Computed values

With r2SCAN+rVV10, we obtain for the reaction O-SiCl3* + H2O → O-SiCl2(OH)* + HCl (co-reactant's ligand exchange; following O-H* + SiCl4 → O-SiCl3* + HCl; the grafted Si is bonded to one O of the surface) on α-cristobalite SiO₂(101) with 4.9 Q3 silanols (single Si-OH) per nm² (1.63 nm² cell) (remark: this method missed its lab check on barriers; a higher saddle may lie on the way) an activation energy with respect to the adsorbed reactant of 0.68 eV, an ETS − E(separated reactants) of -0.06 eV and a barrier for the back reaction of the adsorbed products of 0.81 eV.
Calculations on the reaction SiH3CH3(g) → SiH2CH3* + H* (dissociative adsorption) at neighbouring atoms of two dimers in one row (bare Si and bare Si) on otherwise H-passivated Si(001)-2×1 surface (2.36 nm² cell) with RPBE//r2SCAN+rVV10 (remark: r2SCAN+rVV10 missed its lab check on barriers) yield an activation energy with respect to the adsorbed reactant of 0.04 eV, an ETS − E(separated reactants) of 0.12 eV, an energy barrier of the reverse step of 2.09 eV and a maximum uphill energy along the reaction pathway, from any state to any later one of 0.12 eV.